Computed values

formula; symmetry; functional; r²SCAN energy gap without spin-orbit interaction [eV]
Sr2La2O5; Cmce; r²SCAN; 3.92